{"formula": "SiH2I2 adsorbed on the clean C54 TiSi2(001) surface", "case": "molecularly adsorbed at 0.64 per nm²", "xc": "rev-vdW-DF2", "remark": "not checked against measurements; the thin slab distorts; the surface is metastable, as it has a lower form; at best metastable, as a reacted form is lower in r2SCAN+rVV10", "ΔE_ads (negative means binding) [eV]": -1.40}
{"formula": "EtNH2 adsorbed on Si(100)-(2×1), with one OH and one H on each dimer, and every OH on the same side of the row", "case": "molecularly adsorbed at 0.85 per nm²", "xc": "r2SCAN+rVV10", "remark": "not checked against measurements", "ΔE_ads (negative means binding) [eV]": -0.85}
{"formula": "NO/anatase TiO2(101) adsorption system with a bare substrate", "case": "molecularly adsorbed at 0.86 per nm²", "xc": "rev-vdW-DF2//r2SCAN+rVV10", "remark": "not checked against measurements", "ΔE_ads (negative means binding) [eV]": -0.39}
{"formula": "Ru(acac)3 on Ru(10-15)", "case": "acac: acetylacetonate", "xc": "RPBE//rev-vdW-DF2", "remark": "the same calculation in rev-vdW-DF2 missed its lab check", "binding energy to the surface (negative if bound) [eV]": -1.45, "formation energy taking Ru(s), CH4(g), H2O(g) and H2(g) as the reference states [eV]": 18.52}
{"formula": "SiH3(NMe2) adsorbed on fluorinated β-Ga2O3(010), with 2.9 terminal F and 8.7 bridging F per nm²", "case": "molecularly adsorbed at 0.73 per nm²", "xc": "r2SCAN+rVV10", "remark": "not checked against measurements; the surface is metastable, as it has a lower form", "ΔE_ads (negative means binding) [eV]": -1.80}
{"formula": "CH3NH2 on Co/Si-terminated CoSi2(110)", "xc": "optB88-vdW//rev-vdW-DF2", "remark": "the same calculation in rev-vdW-DF2 missed its lab check", "binding energy to the surface (negative if bound) [eV]": -1.24, "formation energy taking CH4(g), NH3(g) and H2(g) as reference states [eV]": -0.21}
{"formula": "N2 on AlN(0001) with 75% of top Al sites capped by NH2 and 25% by NH3", "case": "molecularly adsorbed at 1.00 per nm²", "xc": "r2SCAN+rVV10", "remark": "not checked against measurements; the slab has an unscreened polarization field", "ΔE_ads (negative means binding) [eV]": -0.11}
{"formula": "Si2Cl6 adsorbed on α-cristobalite SiO2(101) with 4.9 single silanols per nm²", "case": "coverage 0.61 per nm², intact", "xc": "rev-vdW-DF2//r2SCAN+rVV10", "remark": "the same calculation in r2SCAN+rVV10 missed its lab check", "ΔE_ads (negative means binding) [eV]": -0.48}
{"formula": "AlBr adsorbed on Mo(111)", "xc": "optB88-vdW//rev-vdW-DF2", "remark": "the same calculation in rev-vdW-DF2 missed its lab check; some starts fell apart, so it may be short-lived", "binding energy to the surface (negative if bound) [eV]": -3.52, "reaction energy of formation from solid aluminum, gaseous HBr and gaseous H2 [eV]": -3.32}
{"formula": "Al(CH3)3 adsorbed on the CH3-precovered Al-terminated θ-CuAl2(001) surface (4.1 CH3/nm²)", "case": "slab area 1.46 × 10⁻¹⁴ cm² per cell", "xc": "optB88-vdW//rev-vdW-DF2", "remark": "the same calculation in rev-vdW-DF2 missed its lab check on clean surfaces; the surface itself rearranges", "binding energy to the surface (negative if bound) [eV]": -1.12, "adsorption energy penalty vs. the clean surface (positive = weaker binding) [eV]": -0.09}
{"formula": "HNEt2 adsorbed on bare NiSi(010), in the setting Pnma, whose b is the shortest axis", "case": "molecularly adsorbed at 0.89 per nm²", "xc": "rev-vdW-DF2", "remark": "not checked against measurements; may include a relaxation of the slab itself; the thin slab distorts; the surface is metastable, as it has a lower form", "ΔE_ads (negative means binding) [eV]": -1.62}
{"formula": "GaMe3 adsorbed on amorphous Si3N4 with 4.3 NH2 and 4.3 NH per nm²", "case": "molecularly adsorbed at 0.86 per nm²", "xc": "r2SCAN+rVV10", "remark": "not checked against measurements; one small patch, and a learned potential made the glass; the surface is metastable, as it has a lower form", "ΔE_ads (negative means binding) [eV]": -1.26}